Simulation summary

Crystal & Case & Functional & Remark & ⁷¹Ga quadrupolar coupling constant C_Q [MHz] & η (EFG) \\
\hline
a-InGaZnO4 model prepared by cooling at 3 K/ps & Ga atom (bonded to 4 O; 3.13 Å from the defect) at an O vacancy holding one H (charge -1; as H on metal; the missing O was bonded to 2 In and 1 Zn; nearest metals Zn at 1.4 Å, Ga at 1.5 Å, In at 2.4 Å, Zn at 2.9 Å and Zn at 3.5 Å) & r2SCAN & such values missed their lab check; a learned potential made the glass; metals trap two of the electrons, and in HSE06 such forms are almost never as stable as charge +1 & -12.6 & 0.53 \\